## hexagonal Ta2Nb2CN3 (P-6m2, #187)
PET-OMAD-S (machine-learned potential) results
ΔH_f: -0.98 eV/atom

## tetragonal Ba2RuSnO6 (P4/mmm, #123)
r²SCAN results
remark: doubtful
ΔH_f: -2.22 eV/atom

## tetragonal YSc4AlN6 (P4mm, #99)
PBE results
remark: doubtful: it includes the strain energy of another functional's geometry
ΔH_f: -1.65 eV/atom

## Mg2GaAl3O8 (Cm)
MACE-MPA-0+D3(BJ) (machine-learned potential) results
ΔH_f: -2.81 eV/atom

## orthorhombic ordered Ta0.5Nb0.5P (Pmm2, #25)
PBEsol results
remark: doubtful: it includes the strain energy of another functional's geometry
ΔH_f: -1.06 eV/atom

## trigonal Pt2ZnSe3 (P-3m1, #164)
PBEsol results
ΔH_f: -0.39 eV/atom

## Zn5Se2Te3 (I-4m2)
PBEsol results
ΔH_f: -0.49 eV/atom

## SiSn (Cm)
PBE results
ΔH_f: 0.13 eV/atom

## tetragonal Fe2Co3Cu3 (P-4m2, #115)
PBE results
ΔH_f: 0.10 eV/atom

## trigonal Mg2CuPAs (P3m1, #156)
PBEsol+D3 results
remark: doubtful: it includes the strain energy of another functional's geometry
ΔH_f: -0.38 eV/atom

## LaAu (Cmcm)
r²SCAN results
remark: doubtful: it includes the strain energy of another functional's geometry
ΔH_f: -0.91 eV/atom

## hexagonal RhCo (P-6m2, #187)
LDA results
ΔH_f: 0.09 eV/atom

## orthorhombic NaTlCrO3 (Pna21, #33)
PBE+U results
ΔH_f: -1.71 eV/atom

## tetragonal CoZrP2 (P4/nmm, #129)
PBEsol results
ΔH_f: -1.07 eV/atom

## tetragonal Li3Ge2 (P4/mbm, #127)
PBEsol results
ΔH_f: -0.28 eV/atom

## Sc7YN8 (C2/m)
r²SCAN results
remark: doubtful: it includes the strain energy of another functional's geometry
ΔH_f: -2.14 eV/atom

## AgIn3 (P4/mmm)
PBE results
ΔH_f: 0.01 eV/atom

## hexagonal PbC (P63/mmc, #194)
r²SCAN results
remark: doubtful: it includes the strain energy of another functional's geometry
ΔH_f: 1.86 eV/atom

## trigonal ordered In0.5Ga0.5Sb (P3m1, #156)
PBEsol results
ΔH_f: -0.08 eV/atom

## monoclinic Sb4O4SeTe (C2/m, #12)
MACE-MPA-0 (machine-learned potential) results
remark: doubtful: it includes the strain energy of another functional's geometry
ΔH_f: -0.91 eV/atom

## Hg2PCl (P3m1)
PBE results
remark: doubtful: it includes the strain energy of another functional's geometry
ΔH_f: -0.17 eV/atom

## ZnSiO3 (Cm)
PBEsol results
ΔH_f: -2.05 eV/atom
experimental value: ZnSiO3 (phase not stated): formation enthalpy -294.6 kcal/mol (298 K)

## tetragonal Ba2BiTaO6 (P4/mmm, #123)
r²SCAN results
remark: doubtful: it includes the strain energy of another functional's geometry
ΔH_f: -2.61 eV/atom

## monoclinic CoNiAu2Sn4 (C2/m, #12)
SCAN results
remark: doubtful: it includes the strain energy of another functional's geometry
ΔH_f: -0.21 eV/atom